Within r2SCAN meta-GGA, Zr3Au2 (space group P4/mmm) is found to have a DOS(E_F) of 0.84 per eV per atom.

CoMnGaSe4 (space group P4122) was studied in r2SCAN meta-GGA, where its DOS(E_F) equals 0.14 per eV per atom.